Calculated properties

Crystal, System, Theory, Remark, Fermi-level-independent charge state in the band gap of amorphous InGa3Zn2O8 [e]
Ga-site Al with added H close to the a-Al2O3/a-InGa3Zn2O8 interface, "z = 0.3 Å into amorphous InGa3Zn2O8, with z = 0 at interface 1", r2SCAN, one site in one model; shallow levels aren't counted, 1
V_O with 2 added H near the a-HfO2/a-InGa3Zn2O8 interface, "z = 5.8 Å into amorphous HfO2, with z = 0 at interface 1", r2SCAN, one site in one model; shallow levels aren't counted; the passivant doesn't stay bonded at the defect, 4